The (100) surface of Be2Zn3SSe4 [I-4m2] (3.8 Å film) was studied in HISS, where its conduction band minimum below the vacuum level equals 2.50 eV.
Within HSE06 hybrid DFT, a (11-20) slab of ZnHfN2 [R-3m] (film thickness 8.3 Å) is found to have a conduction band minimum below the vacuum level of 2.35 eV.
A (010) slab of barium metavanadate [C2/m] (film thickness 7.5 Å) was studied in MS0, where its conduction band minimum below the vacuum level equals 3.59 eV.
Within HSE06 hybrid DFT, the (010) surface of SrVO3 [P21/m] (5.9 Å film) is found to have a conduction band minimum below the vacuum level of 1.36 eV.
A (010) slab of scandium dioxide [C2/m] (film thickness 6.7 Å) was studied in r2SCAN+D3(BJ), where its conduction band minimum below the vacuum level equals 1.58 eV.
A (100) slab of YSc2N3 [Pmmn] (film thickness 6.5 Å) was studied in r2SCAN meta-GGA, where its conduction band minimum below the vacuum level equals 1.91 eV.
Within DFT (PBEsol), a (110) slab of Ba2SeTe [P4/mmm] (film thickness 13.5 Å) is found to have a conduction band minimum below the vacuum level of 2.74 eV.
Within HISS, the (100) surface of Rb2AgCl7 [C2/m] (10.0 Å film) is found to have a conduction band minimum below the vacuum level of 5.06 eV.